{"formula": "Ir₃B₂", "sg": "#43", "xc": "DFT (PBEsol)", "average DOS within approximately ±0.2 eV of the Fermi level [states/eV per atom]": 0.586}
{"formula": "VCrRuGa", "sg": "#216", "case": "(1 1 0) face, 8.4 Å thick", "xc": "rev-vdW-DF2", "remark": "doubtful", "magnetic moment [Bohr magnetons per atom]": 0.53}